Calculated properties

1. MoPt2 (Cmcm): r2SCAN meta-GGA DOS at E_F with SOC 0.71 per eV per atom
2. Pt3Ru3Ta2 (Pmmm): r2SCAN meta-GGA DOS at E_F with SOC 0.40 per eV per atom, SOC-corrected cohesive energy 6.69 eV atom⁻¹
3. Ca3Au3Ge (C2/m): r2SCAN meta-GGA DOS at E_F with SOC 0.44 per eV per atom
4. Zr3Bi (P4/mmm): r2SCAN meta-GGA DOS at E_F with SOC 0.97 per eV per atom
5. Ca3Ag4Sn7 (C2/m): r2SCAN meta-GGA DOS at E_F with SOC 0.32 per eV per atom
6. NaCl-type SbSn: r2SCAN+rVV10 DOS at E_F with SOC 0.37 per eV per atom
7. Sc2PdPt (Fm-3m): r2SCAN meta-GGA DOS at E_F with SOC 0.55 per eV per atom
8. Ba2Ca3Sn4 (P21/c): r2SCAN meta-GGA DOS at E_F with SOC 0.86 per eV per atom
9. CoGe2Yb (Cmcm): r2SCAN meta-GGA DOS at E_F with SOC 1.45 per eV per atom
10. Sc6Mn2Bi (Immm): r2SCAN meta-GGA DOS at E_F with SOC 0.51 per eV per atom
11. Ca2Ir3P4Rh (P-4m2): r2SCAN meta-GGA DOS at E_F with SOC 0.33 per eV per atom, SOC-corrected cohesive energy 5.17 eV atom⁻¹
12. K3O8RuTl3 (C2/m): r2SCAN meta-GGA DOS at E_F with SOC 0.11 per eV per atom
13. BiHf7 (I4/mmm): r2SCAN meta-GGA DOS at E_F with SOC 0.92 per eV per atom
14. Au4BaMgSn2 (R-3m): r2SCAN meta-GGA DOS at E_F with SOC 0.33 per eV per atom
15. AgAu5Zn4 (P4/mmm): r2SCAN meta-GGA DOS at E_F with SOC 0.25 per eV per atom
16. Hf5Zn3 (P4/mmm): r2SCAN meta-GGA DOS at E_F with SOC 0.59 per eV per atom, SOC-corrected cohesive energy 4.53 eV atom⁻¹
17. ScHf4Al (C2/m): r2SCAN meta-GGA DOS at E_F with SOC 0.73 per eV per atom, SOC-corrected cohesive energy 5.37 eV atom⁻¹
18. Fe2IrPd (P4/mmm): r2SCAN meta-GGA DOS at E_F with SOC 0.65 per eV per atom
19. Ba3Fe2HfO9 (P-3m1): r2SCAN+U DOS at E_F with SOC 0.09 per eV per atom
20. Ir3La2Sb4 (Pnma): r2SCAN meta-GGA DOS at E_F with SOC 0.58 per eV per atom
21. CsLiAlSb2 (C2/m): r2SCAN+rVV10 DOS at E_F with SOC 0.16 per eV per atom
22. La4BiSbTe2 (P2/m): r2SCAN+rVV10 DOS at E_F with SOC 0.46 per eV per atom
23. EuSnZn (Pnma): r2SCAN meta-GGA DOS at E_F with SOC 0.48 per eV per atom
24. Co3Hf2Mn (R-3m): r2SCAN meta-GGA DOS at E_F with SOC 0.59 per eV per atom, SOC-corrected cohesive energy 5.16 eV atom⁻¹